Simulation summary

Compound; Case; Method; Remark; C_Q(¹⁷O) [MHz]
a-InGaZnO₄ cooled at a rate of 3 × 10¹² K/s; "O atom (bonded to 1 In, 1 Ga and 2 Zn; 3.94 Å from the defect) at an O vacancy (charge 0; the missing O was bonded to 3 Ga; nearest metals Ga at 1.7 Å, Ga at 1.9 Å, Ga at 2.4 Å, Ga at 2.8 Å and Zn at 3.3 Å)"; HSE06 on r²SCAN geometries; "such values missed their lab check; a learned potential made the glass"; -2.89